Simulation summary

At the r2SCAN+rVV10 level, one Ar atom in fluorosilicate glass (SiOF) with 7 atomic percent fluorine (model composition Si₃₆F₈O₆₈) (energetically preferred site in one glass model, centered 3.35 Å from the nearest atom of the unperturbed network, closest approach Ar–O at 3.36 Å) (remark: not checked against measurements; the glass is a bond-switching model) shows an E_sol (vs. free gas, < 0 if bound) of -0.26 eV and a ZPE correction to E_sol of 0.01 eV.
At the DFT (r2SCAN) level, a Li substitutional on Si (Li_Si) in orthorhombic Si₂Ti (#70) (chemical-potential range limited by precipitation of the pure elements or by vacancies forming spontaneously, without other compounds as competing phases) (remark: not checked against measurements) shows a solution energy of Li under Ti-rich conditions, relative to bulk Li of 0.72 eV and a solution energy of Li under Si-rich conditions, relative to bulk Li of 1.51 eV.
According to DFT (r2SCAN), the P interstitial (Pᵢ) in orthorhombic NiSi (#62) (most stable site, P takes a site of Ni and pushes that atom out, P next to 3 Ni and 4 Si, host Ni displaced off the lattice sites, P taken from PH3 with release of H2) (remark: not checked against measurements) has a solution energy without ZPE correction of 2.78 eV and a ZPE-corrected solution energy of 2.61 eV.
At the PBE0-D3(BJ) on r2SCAN+rVV10 geometries level, one H2O molecule in a-HfAl₂O₅ (energetically preferred site in one glass model, centered 2.26 Å from the nearest atom of the unperturbed network, closest approach H–O at 1.36 Å) (remark: not checked against measurements; a learned potential made the glass; for the intact gas, which may also react with the glass) shows an E_sol (vs. free gas, < 0 if bound) of -0.48 eV.